Simulation summary

Compound; Symmetry; System; Functional; N↑ − N↓ summed over all B atoms [electrons]; N↑ − N↓ summed over all C atoms [electrons]; N↑ − N↓ summed over all N atoms [electrons]; N↑ − N↓ summed over all O atoms [electrons]
BN; F-43m; C on B's site next to O on N's site, charge -1, spin 1/2, about Cs symmetry; HSE06; 0.10; 0.67; 0.18; 0.06